DFT results

With r2SCAN on HSE06 geometries, we obtain for the Li-F pair (Li_Zn–F_i) in GaInO4Zn in P2/m (Ga and Zn ordered in rows, charge -1, spin 1/2, about C1 symmetry, nucleus: Zn with 5 O at 1.97 to 2.12 Å, 2.12 Å from the atom with the most spin) (remark: the isotropic part lacks core polarization) an isotropic hyperfine coupling constant of ⁶⁷Zn of -19.6 MHz and an axial component (A∥ − A_iso)/2 of the ⁶⁷Zn hyperfine tensor of 1.71 MHz. Calculations on Pd incorporated on the Zn sublattice in wurtzite OZn (charge -1, spin 1/2, about Cs symmetry, nucleus: Zn with 4 O at 1.97 to 1.98 Å, 5.05 Å from the atom with the most spin) with PBEsol on HSE06 geometries (remark: the isotropic part lacks core polarization) yield an isotropic hyperfine coupling constant of ⁶⁷Zn of 6.21 MHz and an axial component (A∥ − A_iso)/2 of the ⁶⁷Zn hyperfine tensor of 0.41 MHz.